HSE06 hybrid DFT run on hexagonal perovskite Ba5Ta4O15, +1.6% strain along [1-100], no Poisson relaxation finished: softest optical mode frequency at q = 0 (negative if unstable) = 51.18 cm^-1
WC run on RuAuBi2O6 [R3] (remark: doubtful: it includes the strain energy of another functional's geometry) finished: formation energy = -0.8 eV per atom
r2SCAN meta-GGA run on LaSc2Si3 [P4/mmm], in the LaSc2Al3 lattice finished: average nearest-neighbor distance = 2.990 angstrom, average distance from the Si site to the atoms in its nearest-neighbour shell = 3.198 angstrom
OFR2 run on AlWCN [P3m1] finished: average volume per atom = 12 Å³ per atom
GGA-PBEsol run on SiGeN2O [P1] finished: average high-frequency dielectric constant = 3.932, long-wavelength refractive index n_∞ averaged over polarisation directions = 1.983
vdW-DF-cx run on Ca2Cu2SiGe [P-6m2] (remark: doubtful: it relaxed to a cell whose proportions differ from the given one's by over 8%; without LO-TO splitting) finished: top zone-centre optical mode = 295 cm^-1
MACE-MPA-0 (machine-learned potential) run on Y4ZrSc3P4 [C2/m] finished: incompressibility = 84 GPa
PET-OMat-S (machine-learned potential) run on TiTa2W5 [I4/mmm] finished: average volume per atom = 17 Å³ per atom
SevenNet-l3i5 (machine-learned potential) run on SrAgPtSi2 [I-4m2] (remark: without LO-TO splitting) finished: top zone-centre optical mode = 340 cm^-1
PBE0 run on Be2Zn3S4Se [I-4m2] finished: elastic tensor component C33 = 124.9 GPa, elastic tensor component C44 = 56.04 GPa, isotropic Poisson ratio (VRH) = 0.273, polycrystalline longitudinal sound velocity = 6.006 km/s, aggregate shear-wave velocity V_S = 3.359 km/s, Debye temperature from elastic constants = 423.7 K
r2SCAN meta-GGA run on MgHg2ZnTe4 [P-4m2], in the CdHg2ZnTe4 lattice finished: softest optical mode frequency at q = 0 (negative if unstable) = 23.10 cm^-1
LAK run on NaRa2O6Br [Fm-3m], -0.5% biaxial strain in the (001) plane finished: average volume per atom = 15 Å³ per atom
r2SCAN meta-GGA run on CdHg3Zn4Se8 [P3m1] (remark: doubtful: the gap is so narrow that the bands may be inverted) finished: hole effective mass (harmonic mean over directions) = 0.132 m₀
GGA-PBEsol run on TiNbRu6 [P4/mmm] finished: formation energy = -0.2 eV per atom
r2SCAN meta-GGA run on TaP [I41md], +1.6% biaxial strain in the (001) plane finished: softest optical mode frequency at q = 0 (negative if unstable) = 138.3 cm^-1
r2SCAN meta-GGA run on BaSrBiSbO6 [Cm] finished: electron effective mass = 0.39 m₀